LDA+U gives Mn₂SrBaO₆ (space group P6̄m2) (collinear AFM, moments changing sign from one (0001) plane to the next) (remark: doubtful: it includes the strain energy of another functional's geometry) an energy relative to the ferromagnetic start of -127.1 meV per Mn atom.